Calculated properties

r2SCAN run on Li2Pt3B in P4332 finished: ρ_calc = 12.95 g/cm^3, decomposition energy (negative if stable) = -3 meV atom⁻¹, cohesive energy per atom = 5.00 eV atom⁻¹, DOS at the Fermi level = 0.30 per eV per atom
r2SCAN+rVV10 run on RhAu4 in I4/m, No. 87 finished: heat of formation = 0.10 eV atom⁻¹
r2SCAN+rVV10 run on NiAs-type TiAs in P63/mmc, (10-12) surface finished: surface energy γ = 1.65 J m-2
r2SCAN run on Sr3InAs3 in Cmce finished: G-modulus = 19 GPa, modulus of elasticity in tension = 50 GPa